formula & method & energy of the broken-symmetry quartet relative to the sextet [kJ/mol] \\
\hline
gaseous WCl & ωB97M-V//PBE0-D3(BJ) & 55.9 \\